| formula | symmetry | case | functional | result | measured |
|---|---|---|---|---|---|
| In2SeS | Cm | - | PET-MAD-S 1.6+D3(BJ) (machine-learned potential) | cell volume per atom 25 Å³ per atom | - |
| ordered Zr0.5Ti0.5Si | Pmc21, orthorhombic | arsenic at the silicon position (next to 2 Si, 3 Ti and 4 Zr), on 1 of 16 sublattice sites | r2SCAN meta-GGA | substitution energy E_sub 0.2 eV | - |
| Si2CGe(11-20) | R3m, rhombohedral | d_slab = 6.9 Å | revPBE | density of states within about 0.2 eV of the Fermi energy 0.290 states/eV per atom | - |
| Ge7Si5 | Cm, monoclinic | - | GGA-PBE | a 17.33 Å; lattice parameter b 3.990 Å; c-axis length 7.983 Å | - |
| AlGaSb2 | P-4m2 | - | PBE+D3 | cell volume per atom 30 Å³ per atom | - |
| SnSi3 | P3m1 | Al substituting for Sn, 1 in 9 | SevenNet-0 (machine-learned potential) | substitution energy E_sub -0.3 eV | - |
| ordered Cd0.6Hg0.4Te | R3m, rhombohedral | gallium at the cadmium position (site 3 of 3), doped with 11.1% gallium | PBE+D4 | calculated E_gap (HOMO-LUMO) 0.000 eV | - |
| HfS2 | P63/mmc | sheet, 1 layer | rev-vdW-DF2 | calculated lowest direct band-gap energy E_dir 1.368 eV | - |
| Cu3AlIn2O6 | C2/m | (010) surface, 4.7 Å film | GGA-PBEsol | IP 4.3 eV | - |
| CdZnSeS | I212121 | - | GGA-PBE | a 5.794 Å; lattice parameter b 5.804 Å; c-axis length 11.75 Å | - |
| TlGaPAs(11-20) | R3m, rhombohedral | d_slab = 8.3 Å | GGA-PBEsol | IP 5.0 eV | - |
| willemite-II Si3N4 | I-43d, cubic | oxygen at the nitrogen position, on 1 of 16 sublattice sites | RPBE | calculated max. energy gap near E_F 3.741 eV; calculated E_gap (HOMO-LUMO) 0.000 eV | undoped Si3N4 (amorphous): band gap 5.0 eV (298 K) |